{"compound": "TaP", "space_group": "I41md", "system": "freestanding 0.57-nm-thick (001)-oriented thin film, asymmetric slab of 4 atomic layers, ordered F adlayer (9 atoms/nm²) on the Ta-terminated top surface", "method": "r2SCAN", "adsorbate height h_F measured from the film's topmost atom [Å]": 1.43, "d_min(F_ads–Ta) [Å]": 2.19}